Simulation summary

substitutional O atom in the topmost atomic layer of the stepped Rh(211) surface, oxygen relaxes away from the ideal site by BEEF-vdW on rescaled rev-vdW-DF2 geometries (remark: the same calculation in rev-vdW-DF2 missed its lab check on pure metals) => substitution energy of O for Rh (O referenced to gas-phase H2O minus H2, Rh to solid Rh) 0.67 eV, segregation energy E_seg with respect to the same type of site at a depth of 4.5 Å (negative if this site is favoured) -2.94 eV
(0001) surface of graphite, one impact of a neutral 5 eV Ar atom, configuration of maximum force on the projectile, approach at 60° from perpendicular, extrapolated incoming path passing two first-layer C atoms at 1.74 and 1.03 Å, target temperature 0 K by r²SCAN+rVV10 on r²SCAN geometries (remark: not checked against measurements; one trajectory, not a mean) => P.E. w.r.t. the resting slab and a non-interacting projectile 0.85 eV